First-principles data

formula, symmetry, method, result
sodium actinium technetium oxide (NaAcTc2O8), #82, r2SCAN meta-GGA, magnitude of the Tc spin magnetic moment with spin-orbit coupling 0.41 Bohr magnetons
radium bismuth americium oxide (Ra2BiAmO6), #12, r2SCAN meta-GGA, largest magnetic moment from the spin density integrated over an atomic sphere 4.24 Bohr magnetons